Crystal & Symmetry & Method & Voigt–Reuss–Hill shear modulus [GPa] & E$_{Hill}$ [GPa] & Elastic stiffness constant C$_{11}$ [GPa] & Elastic stiffness constant C$_{12}$ [GPa] & Elastic stiffness constant C$_{13}$ [GPa] & Elastic stiffness constant C$_{33}$ [GPa] \\
\hline
Ga1 Nb2 Sb3 & P$\bar{4}$m2 & PET-OMAD-S (machine-learned potential) & 71.23 & 177.9 & 172.6 & 99.71 & 70.10 & 241.1 \\